According to r2SCAN+SOC, a (112̄0)-oriented TaMo₂CN₂ surface in P6̄m2 (7.2 Å thick) (remark: doubtful: it includes the strain energy of another functional's geometry) has a surface energy of 3.08 J/m².